First-principles data

| Compound | Case | Theory | Remark | Result |
|---|---|---|---|---|
| GaSb (space group F-43m) doped with 5.5×10²⁰ cm⁻³ Al occupying 3.12% of the Ga sublattice | ordered neutral dopants, r2SCAN+rVV10 lattice parameters of the pristine host, spin-orbit coupling neglected | TASK on r²SCAN geometries | not checked against measurements | shift of the valence band edge on doping (aligned at the host's cores) -0.011 eV; spectral weight kept by the valence band edge 100 %; share of the valence band edge on Al 0.3 %; shift of the conduction band edge on doping (aligned at the host's cores) 0.048 eV; spectral weight kept by the conduction band edge 98 %; share of the conduction band edge on Al 0.3 % |
| reaction Co(iPr-amd)2* → Co(CH3CH(CH2)NC(CH3)NCH(CH3)CH3)(iPr-amd)* + H* on Co/Si-terminated CoSi(100) precovered with 5.1 Cl per nm² | 1.56 nm² cell, iPr-amd: N,N'-diisopropylacetamidinate | harmonic transition-state theory on rev-vdW-DF2 | this method missed its lab check on clean surfaces' barriers; includes a transfer of charge that depends on the cell, and is probably overstated; the surface itself rearranges; the layer rearranges into a higher form than its reference, and a lower one may exist; may be too fast, as any rise to the separated fragments isn't counted | log10 of the forward rate constant in s⁻¹ (200 °C) -5.8; log10 of the forward rate constant in s⁻¹ (300 °C) -3.5; log10 of the forward rate constant in s⁻¹ (400 °C) -1.9 |